Simulation summary

| Formula | Symmetry | Case | Theory | Remark | Result |
|---|---|---|---|---|---|
| gas-phase abstraction pathway from Al(C₂H₅)₃ + NH₂ to Al(C₂H₄)(C₂H₅)₂ + NH₃ | - | - | ωB97M-V//ωB97X-D3(BJ) | this method missed its lab check on activation energies; the saddle lies below the separated products | H(TS) − H(separated reactants) at 298 K on the doublet (S = 1/2) surface -94.5 kJ mol⁻¹ |
| amorphous In-Ga-Zn oxide (In:Ga:Zn = 1:2:1) | - | H atom (no metal; nearest O at 2.42 and 2.93 Å; H at 0.748 Å) at an O vacancy with two H 2.4 and 2.7 Å away (charge +1; as H2; the missing O was bonded to 1 In, 1 Ga and 1 Zn; the metals nearest to the vacant site are Ga at 2.0 Å, Zn at 2.0 Å, In at 2.9 Å, Ga at 3.1 Å and Ga at 3.2 Å) | HSE06 on r2SCAN geometries | a learned potential made the glass; this form is never the stable one in HSE06 | s-orbital spin population in the atom's PAW sphere 0.001 electrons |
| fluorinated monoclinic HfO₂(1̄11) surface (18.3 F/nm²) | - | surface Hf atom (bonded to 4 F and 4 O; 2.2 Å below the adsorbate-free surface's top heavy atom; one of 2 alike) beside intact adsorbed CoCp(CO)2, surface coverage 0.76 nm⁻² | r2SCAN on r2SCAN+rVV10 geometries | the surface is metastable, as it has a lower form; a bond of the surface opens | Bader charge on Hf in the ground state 2.73 e |
| decomposition of surface-bound CH₃CH₂I to surface-bound CH₂CH₂I and hydrogen adatom on Co(0001) | - | - | rev-vdW-DF2 | this method missed its lab check; the path may rise further; only an estimate, as no saddle converged; a reactant or product has no intact minimum; further bonds break past the saddle | barrier height from the adsorbed reactant to the transition state 0.27 eV; transition-state energy relative to the gas-phase reactant -0.80 eV |
| gaseous ZnCl(hmds) | - | name: (bis(trimethylsilyl)amido)chlorozinc | binary-encounter-Bethe (BEB) theory on G0W0 levels//ωB97X-D3(BJ) | not checked against measurements | total electron ionization cross section at 70 eV 33.7 Å²; total electron ionization cross section at 100 eV 32.6 Å²; total electron ionization cross section at 200 eV 25.9 Å²; total electron ionization cross section at 500 eV 15.3 Å²; total electron ionization cross section at 1000 eV 9.39 Å² |
| ferroelectric o-phase (Pca21) Hf₀.₅Zr₀.₅O₂ (001) layer between two grounded Ti-terminated TiN (111) contacts | - | 8 cation planes thick, ordered alloy, rock-salt TiN strained to fit the film, abrupt single-domain model, polarization counted from cubic fluorite, polarized from bottom to top, with one added O atom in the top electrode, one per 79 Å², neutral cell, planes counted from the interface that the polarization points away from | r2SCAN+rVV10 | not checked against measurements; an electrode reconstructed; the defect may be spread over several sites; the film became distorted at an interface | band shift due to the defect at cation plane 1, relative to EF -0.01 eV; band shift due to the defect at cation plane 2, relative to EF -0.02 eV; band shift due to the defect at cation plane 3, relative to EF -0.02 eV; band shift due to the defect at cation plane 4, relative to EF -0.02 eV; band shift due to the defect at cation plane 5, relative to EF -0.02 eV; band shift due to the defect at cation plane 6, relative to EF -0.02 eV |
| GaAs | - | Se substitutional on As complexed with H in an interstitial position (Se_As–Hᵢ), net charge 0 e | DFT (r2SCAN) | such values missed their lab check; one k-point can split like atoms by about 0.3 eV | mean initial-state As 3d binding energy shift of 3 atoms at 2.5 Å from the defect centre, relative to the pristine crystal -0.14 eV; As 3d BE(defective) − BE(pristine), initial state only, 3-atom mean for the lower-valued of 2 kinds of site at 4.7 Å from the defect centre -0.08 eV; As 3d BE shift vs. defect-free bulk in the initial-state approximation (single atom 4.7 Å from the defect centre, higher-valued of 2 environments at this distance) 0.06 eV |
| surface-hydroxylated (0001) α-Al₂O₃ (areal density of bridging OH = 15.3 nm⁻²) | - | Si atom (in SiH2; bonded to 2 H, and to 2 O of the surface) of the adsorbed product of the step O-H* + O-SiH3* → (O)2SiH2* + H2 (earlier: SiH3(NiPr2) binds at O-H and loses NiPr2 as HNiPr2), surface coverage 0.73 nm⁻² | r2SCAN+rVV10 | the product may have lower forms | minimum Si–H bond length 1.49 Å; largest bonded Si–H distance 1.50 Å; closest Si–O contact distance to the surface 1.63 Å; maximum bond length r_max(Si–O_surf) 1.64 Å; height above the topmost non-hydrogen atom of the adsorbate-free surface 0.9 Å |
| gas-phase protolysis YCp3 + HCl → YCp2Cl + CpH | - | - | ωB97M-V//ωB97X-D3(BJ) | this method missed its lab check on transition metals' reaction enthalpies | ΔH_rxn at 298 K -44.7 kJ mol⁻¹; Gibbs free energy of the products relative to the reactants at 100 °C and 1 bar -70.2 kJ mol⁻¹; Gibbs free energy of the products relative to the reactants at 200 °C and 1 bar -76.4 kJ mol⁻¹; Gibbs free energy of the products relative to the reactants at 300 °C and 1 bar -82.4 kJ mol⁻¹; Gibbs free energy of the products relative to the reactants at 400 °C and 1 bar -88.2 kJ mol⁻¹ |
| monoclinic Ga₂O₃ | - | In substitutional on Ga complexed with a Mg substitutional on Ga (In_Ga–Mg_Ga), charge 0, spin 1/2, on the Ga site with 6 O at a mean 2.00 Å and the Ga site with 6 O at a mean 2.00 Å, about C1 symmetry, nucleus: In with 6 O at 2.08 to 2.20 Å, part of the defect, 4.8 Å from the atom with the most spin | DD-PBE0 on HSE06 geometries | - | ¹¹⁵In nuclear quadrupole coupling constant 130 MHz; integrated spin magnetization in the atom's Voronoi volume 0.000 electrons |
| monoclinic ZnGaInO₄ | P2/m, no. 10 | W substitutional on In complexed with a Ga vacancy defect (W_In–Vac_Ga), Ga and Zn ordered in rows, charge -1, spin 1/2, on the In site with 6 O at a mean 2.19 Å, about C1 symmetry, nucleus: Ga with 5 O at 1.79 to 2.14 Å, 3.62 Å from the atom with the most spin | PBEsol on HSE06 geometries | sensitive to the k-mesh | integrated spin magnetization in the atom's Voronoi volume 0.003 electrons |
| Si diffusion along the Σ7 (321)[-111] symmetric tilt grain boundary in fcc Al | - | - | DFT (r2SCAN) | this method missed its lab check | migration energy of the substitutional silicon–aluminum vacancy complex along [1̄11] 0.64 eV; migration energy of the substitutional silicon–aluminum vacancy complex along [14̄5] 0.66 eV; Em of the Si interstitial/interstitialcy along [1̄11] 0.92 eV; Em of the Si interstitial/interstitialcy along [14̄5] 0.92 eV |
| InP(110) surface carrying 2.7 adsorbed nitrogen atoms per nm², with no adsorbates beforehand | - | reaction NH3(g) → N(surface) + 3/2 H2(g), in-plane supercell area: 1.47 nm2 | rev-vdW-DF2//r2SCAN+rVV10 | r2SCAN+rVV10 missed its lab check on metals; a rebuilt layer, which a real surface needn't reach | mean energy change of the reaction on going from zero to this coverage 0.94 eV |
| Pt on Ta's site in amorphous Ru50Ta50 | - | mean over sites | RPBE on r2SCAN geometries | the same calculation in r2SCAN missed its lab check; a learned potential made the glass; only 2 sites gave a value; sites were chosen for an easy hop of the host's atom | ΔEa vs Ta self-diffusion, vacancy hop (barrier difference − binding) 0.32 eV |
| monoclinic As₂Te₃ | - | N in an interstitial position (Nᵢ) | hybrid DFT (HSE06) | this charge state isn't settled | distance between N and its nearest neighbor As in the +1 charge state 1.87 Å |
| cleavage of the Si-O bond in the HSQ model cluster SiH₂(OSiH₃)-OSiH₃ by aqueous F⁻ | - | 3 added explicit waters, c(etchant) = 1 mol/L, along the associative path | PBE0-D3(BJ)/SMD//B3LYP-D4 | this method missed its lab check; rough, as its top isn't a saddle | activation free energy at 25 °C (largest rise from the reactants or any earlier minimum) 67.0 kJ mol⁻¹; log10 of the reaction rate per bond in 1/s from the Eyring equation at 25 °C with 1 M etchant 1.0 |
| RhCl₃* dissociation to RhCl₂* + Cl* on NH/Rh(111) with 7.9 NH species/nm² | - | periodic surface cell of 1.01 square nanometres | RPBE//rev-vdW-DF2 | the layer rearranges into a higher form than its reference, and a lower one may exist | barrier height from the adsorbed reactant to the transition state 0.42 eV; transition-state energy relative to the gas-phase reactant -1.56 eV |
| α-cristobalite SiO2(101) with 4.9 single silanols per nm² | - | surface O atom (bonded to Si, and to Si of the adsorbate; 0.3 Å below the adsorbate-free surface's top heavy atom) beside the adsorbed product of the step O-SiHMe2* + O3 → O-SiMe2(OOOH)* (earlier: SiH2Me2 binds at O-H and loses H as H2), coverage 0.61 per nm² | HSE06 ΔSCF on r2SCAN+rVV10 geometries | its lab check passed, but had no case like this; the product may have lower forms | BE(O 1s) relative to E_vac of the surface prior to adsorption (single-line experimental calibration) 537.64 eV; O 1s core-level shift with respect to the substrate line -0.32 eV |
| α-quartz GeO₂ | - | Hf substitutional on Ge complexed with H in an interstitial position (Hf_Ge–Hᵢ), charge 0, spin 1/2, about C1 symmetry, nucleus: O with 1 Ge at 1.72 Å and 1 Hf at 1.93 Å, 3.38 Å from the atom with the most spin | hybrid DFT (HSE06) | this charge is never the stable one | isotropic ¹⁷O hyperfine constant A_iso -20.3 MHz; ¹⁷O anisotropic hfi parameter (A∥ − a)/2 -1.26 MHz; ¹⁷O nuclear quadrupole coupling e²Qq/h -5.54 MHz; asymmetry parameter of the electric-field-gradient (EFG) tensor 0.14; integrated spin magnetization in the atom's Voronoi volume 0.025 electrons; s-orbital spin population in the atom's PAW sphere 0.002 electrons |
| ordered Hf₀.₅Zr₀.₅O₂ | Pc, no. 7 | F substitutional on O complexed with a W substitutional on Hf (F_O–W_Hf), polar orthorhombic phase, Hf and Zr in alternate (001) planes, charge -1, spin 1, on the O site with 2 Hf and 1 Zr at a mean 2.11 Å, about C1 symmetry, nucleus: F with 1 Zr at 2.29 Å, 1 Hf at 2.30 Å, 1 W at 2.32 Å and 2 O at 2.52 to 2.58 Å, part of the defect, 2.32 Å from the atom with the most spin | r2SCAN on HSE06 geometries | - | integrated spin magnetization in the atom's Voronoi volume 0.043 electrons |
| m-HfO₂(001) on a-SiO₂ | - | Hf atom (bonded to 6 O at 2.00 to 2.25 Å; 2.3 Å from the defect's centre; 4.0 Å into the monoclinic HfO2 from the interface) at an O vacancy (charge +2; 5.9 Å into the monoclinic HfO2 from the interface) in a stack | hybrid DFT (HSE06) | one small model of the interface | hafnium partial atomic charge (IAO scheme, ground state) 1.55 e |
| bcc W Σ11 (113)[11̄0] symmetric tilt grain boundary containing B | - | energetically preferred interstitial position, 1.00 nm² of boundary area per solute atom | DFT (r2SCAN) | this method missed its lab check | solute trapping energy relative to an interstitial site in bulk W, negative if trapped -4.48 eV |
| gaseous GaMe2(NMe3) | - | name: dimethyl(trimethylamine)gallium | binary-encounter-Bethe (BEB) theory on G0W0 levels//ωB97X-D3(BJ) | not checked against measurements | total electron ionization cross section at 8 eV 0.571 Å²; total electron ionization cross section at 10 eV 1.20 Å²; total electron ionization cross section at 12 eV 2.09 Å²; total electron ionization cross section at 15 eV 4.18 Å²; total electron ionization cross section at 20 eV 8.92 Å²; total electron ionization cross section at 30 eV 15.6 Å² |
| reaction HfCp2(NH)Cl2* → HfCp2Cl2* + NH* on Hf/N-terminated HfN(100) | - | - | harmonic transition-state theory on rev-vdW-DF2 | this method missed its lab check on barriers; only an estimate, as no saddle converged | log10 k_fwd (s⁻¹) at 200 °C -16.4; log10 k_fwd (s⁻¹) at 300 °C -11.2; log10 k_fwd (s⁻¹) at 400 °C -7.5; 300 °C reverse rate constant per site at unit coverages, log10(k/s⁻¹) 0.2 |
| Nb diffusion along the Σ7 (21-30)[0001] symmetric tilt grain boundary in hcp Ru | - | - | RPBE | the same calculation in r2SCAN missed its lab check | segregation energy from the energetically most favorable site in bulk ruthenium (negative if exothermic) -1.05 eV |
| atomic I adsorbed on Ru/Si-terminated CsCl-type RuSi(110) precovered with 12.3 F per nm² | - | 0.97 nm² cell | r2SCAN+rVV10//rev-vdW-DF2 | the same calculation in rev-vdW-DF2 missed its lab check on clean surfaces; the surface itself rearranges; the layer rearranges into a lower form than its reference; the layer has a lower arrangement that the search missed; may include a further rebuilding of the surface | adsorbate binding energy (negative = attractive) -2.51 eV; adsorption energy penalty vs. the clean surface (positive = weaker binding) 0.27 eV |
| manganese on Si sites in the tetragonal MoSi₂(110) / Ta-terminated WC-type TaN(0001) coincidence interface | - | area per solute 0.71 nm², supercell with 4:9 surface cells, rotation angle 0.1°, in-plane strains in TaN of 2.8% and 2.5% | RPBE | not checked against measurements; an idealized interface, with no sites tried inside the TaN | solute segregation energy to the energetically preferred site from a substitutional site in bulk MoSi₂ (negative if bound) -1.21 eV |
| hydroxylated anatase TiO₂(001) at a terminal OH coverage of 4.7 nm⁻² | - | O atom (in C6H15O3Ti; bonded to C and Ti; one of 2 alike) of the adsorbed product of the step O-H* + Ti(OEt)4 → O-Ti(OEt)3* + EtOH, surface coverage 0.78 nm⁻² | PBEsol ΔSCF on r2SCAN+rVV10 geometries | not checked against measurements; the real surface's full reconstruction is left out; the product may have lower forms | core-level O 1s binding-energy shift (relative to O bonded to C and Ti in gaseous Ti(OEt)4) 0.21 eV |
| amorphous In-Ga-Zn oxide (In:Ga:Zn = 2:3:1) | - | O atom (bonded to 1 In, 1 Ga and 1 Zn; 3.43 Å from the defect) at an O vacancy holding two H (charge 0; as two H on metals; the missing O was bonded to 2 In and 1 Ga; nearest metals Ga at 1.8 Å, In at 2.1 Å, In at 2.5 Å, Ga at 3.0 Å and Zn at 3.0 Å) | DFT (r2SCAN) | not checked against measurements; a learned potential made the glass; with the core hole its sign may differ | initial-state O 1s binding energy relative to the average for oxygen in the defect-free film -0.23 eV; initial-state oxygen 1s core-electron binding energy minus that of the same atom without the defect -0.17 eV |
| gaseous MnCp(CO)2(PF3) | - | name: dicarbonyl(cyclopentadienyl)(trifluorophosphine)manganese | PBE0-D3(BJ)//ωB97X-D3(BJ) | not checked against measurements; the double hybrid and the other functionals disagree | vertical IE 8.00 eV; IE_ad 7.59 eV; adiabatic electron affinity (AEA) 0.46 eV; vertical detachment energy of the anion 1.03 eV |
| ZnTe | F-43m | N on Te's site, charge -1, no free-carrier scattering, 1e20 defects/cm³ | PBEsol (partly with r2SCAN force constants) + T-matrix and Boltzmann transport | the same calculation in r2SCAN missed its lab check on dopants that give free carriers | phonon thermal conductivity at 300 K with the defect's mass mismatch but unchanged force constants 17.1 W/m-K |
| Si | - | Au on a lattice site complexed with In on a lattice site (Au_Si–In_Si), charge-state-specific ground-state geometry | hybrid DFT (HSE06) | the spin is unsure | defect relaxation volume for q = 0 14.7 Å^3; formation energy sensitivity to equibiaxial tensile strain in the (001) plane for the defect with charge 0, ∂E_form/∂ε -113 meV/%; strain derivative of the defect formation energy for uniaxial stress along [110] (tensile strain positive), charge state 0, minimum over defect orientations -91 meV/%; rate of change of the formation energy with uniaxial-stress tensile strain along [110], q = 0, highest value over orientations -14 meV/% |